| Compound | Space group | System | Theory | Remark | Result |
|---|---|---|---|---|---|
| trigonal Hf1 N3 Nb1 Zr1 | No. 156 | biaxially strained by -2.25% in the (0001) plane, cell otherwise fixed | PET-OMat-S (machine-learned potential) | - | total energy per atom referenced to zero strain 21.42 meV per atom; average of the two in-plane principal stresses (tension taken as positive) -13.88 GPa |
| CdAs2 | I4122 | -0.8% uniaxial strain along [110] | PBEsol | - | total energy per atom referenced to zero strain 0.378 meV per atom; stress along the uniaxial loading direction (positive for tension) -0.496 GPa |
| In3Al3NP5 | P3m1 | +1.5% uniaxial strain along [1-100] | PBEsol | - | total energy per atom referenced to zero strain 1.405 meV per atom; stress along the uniaxial loading direction (positive for tension) 1.508 GPa |
| orthorhombic B1 Fe1 | No. 63 | +1.2% (001) biaxial strain | MACE-MPA-0 (machine-learned potential) | - | total energy per atom referenced to zero strain 2.403 meV per atom; average of the two in-plane principal stresses (tension taken as positive) 4.145 GPa |
| monoclinic Ag2 S3 Sc2 Se1 | No. 5 | biaxially strained by +2% in the (001) plane, cell otherwise fixed | PBEsol | - | total energy per atom referenced to zero strain 7.646 meV per atom; average of the two in-plane principal stresses (tension taken as positive) 2.456 GPa |
| tetragonal Ca1 Cl4 Cs1 Rb1 | No. 107 | -2.4% (001) biaxial strain | MS2 | - | total energy per atom referenced to zero strain 6.008 meV per atom; average of the two in-plane principal stresses (tension taken as positive) -1.285 GPa |
| monoclinic Ca2 La1 O6 Ta1 | No. 12 | shear strain of +2.25% between the [100] and [010] directions | r2SCAN | - | total energy per atom referenced to zero strain 0.408 meV per atom; shear stress 0.409 GPa |
| thortveitite-type Sc2Ge2O7 | No. 12 | -1.5% (100) biaxial strain | MACE-MPA-0 (machine-learned potential) | - | total energy per atom referenced to zero strain 3.554 meV per atom; average of the two in-plane principal stresses (tension taken as positive) -2.964 GPa |
| Ga2SeTe2 | Imm2 | +2% biaxial strain in the (001) plane | MACE-MPA-0 (machine-learned potential) | - | total energy per atom referenced to zero strain 4.079 meV per atom; average of the two in-plane principal stresses (tension taken as positive) 1.039 GPa |
| rhombohedral Pb1 S1 Se1 Sn1 | No. 166 | -2% (0001) biaxial strain | r2SCAN | - | total energy per atom referenced to zero strain 5.578 meV per atom; average of the two in-plane principal stresses (tension taken as positive) -1.682 GPa |
| cubic Al1 Ca3 O1 | No. 221 | uniaxially strained by -1% along [110] | HSE06 | doubtful: the k-mesh, or the interpolation on it, may be too coarse | total energy per atom referenced to zero strain 0.789 meV per atom; stress along the uniaxial loading direction (positive for tension) -1.111 GPa |
| rhombohedral N3 W1 Y1 | No. 161 | uniaxially strained by -3% along [11-20] | rev-vdW-DF2 | - | total energy per atom referenced to zero strain 7.610 meV per atom; stress along the uniaxial loading direction (positive for tension) -6.800 GPa |
| cubic Li2 O1 | No. 225 | +1.6% (110) biaxial strain | AM05 | - | total energy per atom referenced to zero strain 2.172 meV per atom; average of the two in-plane principal stresses (tension taken as positive) 2.808 GPa |
| zinc-blende CdSe | No. 216 | uniaxially strained by -3% along [110] | r2SCAN | - | total energy per atom referenced to zero strain 3.662 meV per atom; stress along the uniaxial loading direction (positive for tension) -1.357 GPa |
| MgCdHg2Se4 | I-42m | +1.6% uniaxial strain along [100] | r2SCAN | - | total energy per atom referenced to zero strain 0.556 meV per atom; stress along the uniaxial loading direction (positive for tension) 0.400 GPa |
| rhombohedral Cd1 Se2 Zn1 | No. 160 | biaxially strained by +2% in the (0001) plane, cell otherwise fixed | Stillinger-Weber (force field) | - | total energy per atom referenced to zero strain 9.377 meV per atom; average of the two in-plane principal stresses (tension taken as positive) 2.907 GPa |
| orthorhombic Si1 Sn1 | No. 51 | +3.6% (001) biaxial strain | vdW-DF-C09 | - | total energy per atom referenced to zero strain 17.17 meV per atom; average of the two in-plane principal stresses (tension taken as positive) 2.822 GPa |
| monoclinic C4 Mo1 Ti4 W1 | No. 6 | +0.75% (001) biaxial strain | PET-MAD-S 1.6 (machine-learned potential) | - | total energy per atom referenced to zero strain 1.643 meV per atom; average of the two in-plane principal stresses (tension taken as positive) 2.956 GPa |
| RhAsSe | P213 | -0.75% biaxial strain in the (111) plane | PET-OMAD-S (machine-learned potential) | - | total energy per atom referenced to zero strain 1.394 meV per atom; average of the two in-plane principal stresses (tension taken as positive) -1.776 GPa |
| Mg2Zn2S3Te | Amm2 | -1.2% uniaxial strain along [010] | MACE-MPA-0 (machine-learned potential) | - | total energy per atom referenced to zero strain 0.627 meV per atom; stress along the uniaxial loading direction (positive for tension) -0.705 GPa |
| tetragonal Nb3 Pd2 | No. 139 | +1.5% (001) biaxial strain | PET-OMat-S (machine-learned potential) | - | total energy per atom referenced to zero strain 6.741 meV per atom; average of the two in-plane principal stresses (tension taken as positive) 3.989 GPa |
| tetragonal Ge1 Hg1 Rb2 Se4 | No. 121 | -1.5% (100) biaxial strain | PET-OMat-S (machine-learned potential) | - | total energy per atom referenced to zero strain 2.066 meV per atom; average of the two in-plane principal stresses (tension taken as positive) -0.719 GPa |
| orthorhombic MgSiN2 | Pna21 | -2.4% uniaxial strain along [100] | MACE-MPA-0 (machine-learned potential) | - | total energy per atom referenced to zero strain 4.504 meV per atom; stress along the uniaxial loading direction (positive for tension) -5.436 GPa |
| tetragonal As1 Ba1 Pt2 | No. 122 | uniaxially strained by -1% along [110] | r2SCAN | - | total energy per atom referenced to zero strain 0.298 meV per atom; stress along the uniaxial loading direction (positive for tension) -0.344 GPa |